Calculated properties

With isotropic Eliashberg theory in PBEsol, we obtain for NaLiC12 (space group Immm) an isotropic Eliashberg T$_c$ of 0.7 K.
Calculations on BaCdOS (space group #186) with DFT (r2SCAN) yield a total magnetic moment per atom of 0.00 μB/atom.
Calculations on ZrRuSe (space group #216) with r2SCAN+rVV10 yield a B$_0$ of 159 GPa.
Calculations on Cu$_3$Al$_{13}$O$_{26}$H$_{10}$ (space group #166) with r2SCAN, of the electrons alone, at long wavelengths yield an optical birefringence of 0.064 and a refr. index of 1.873.
With r2SCAN's bands fitted to HSE06's (with spin-orbit coupling), we obtain for KTl$_6$In$_7$S$_{14}$ (space group #148) (temperature: 600, bands: hse06, carriers: electrons, doping: 19) a band-gap energy of the bands employed, from HSE06 with spin-orbit coupling (SOC) of 1.43 eV.
Calculations on AcMoN3 (space group R3c) (temperature: 300) with Boltzmann equation in PET-MAD, on a structure that the potential relaxed and DFT didn't yield a MLIP-BTE fraction of phonon thermal conductivity arising from intermode tunneling at room temperature of 8.79 %, a four-phonon scattering rate normalized to the total rate for heat-carrying phonons at room temperature (BTE with MLP force constants) of 5.7 %, a phonon mean free path at 50% cumulative lattice thermal conductivity at room temperature (BTE, machine-learning potential) of 19.8 nm, a κ$_{lat}$ (a axis, 300 K, MLIP-BTE) of 5.50 W/(m K), a lattice thermal conductivity along the b axis at room temperature from the Boltzmann transport equation with a machine-learning potential of 5.50 W/(m K) and a c-axis phonon thermal conductivity κ$_{ph}$ at room temperature (Boltzmann transport equation, MLFF) of 4.86 W/(m K).
With a model fitted to full electron-phonon transport (PBEsol, on bands fitted to HSE06's), we obtain for NiAs-type BaO (space group P63/mmc) (carriers: electrons) a highest direction-averaged electron power factor (PF), modelled by a fit to full matrix elements of 5.2 μW/(cm K²).
Calculations on Ti$_3$Mn$_3$GaGe$_2$ (space group #189) with DFT (r2SCAN) yield a formation energy per atom of -0.54 eV atom⁻¹.
With DFT (r2SCAN), we obtain for FeZn3 (space group Pm-3m) a volume per atom of 13.0 Å³ per atom.
With r2SCAN+rVV10, we obtain for LaPrTe$_2$ (space group #166) a width of the hyperbolic energy window of 0.00 eV, a C* of 32, a L* of 52, an a* of 25, a b* color value (+ yellow, − blue) of 19 and a lowest plasma energy E$_p$ over electric-field directions of 4.38 eV.
Calculations on BaSnAs$_2$ (space group #122) with r2SCAN+rVV10 yield a volume per atom of 31.1 Å³ per atom.
With hybrid DFT (HSE06), we obtain for MnAl$_4$As$_2$P$_2$Se (space group #44) a computed smallest direct gap of 2.16 eV, a crystal density of 3.36 g cm⁻³ and an E$_{compound}$ − E$_{competing}$ phases of 39 meV atom⁻¹.
Calculations on MgGaSiAs3 (space group P2221) with r2SCAN+rVV10 yield a total magnetic moment per atom of 0.00 μB/atom.
With DFT (r2SCAN), we obtain for a (112)-oriented Ba$_3$BO$_4$F surface (space group #140) a surface energy γ of 0.47 J/m².
With r2SCAN+rVV10, we obtain for the (100) surface of Sr4Sb2Te (space group I-42d) a surface energy γ of 0.66 J/m².
Calculations on CsRbMgHg$_2$Te$_4$ (space group #46) with r2SCAN+rVV10 yield a shear modulus μ of 8 GPa and a tensile modulus of 21 GPa.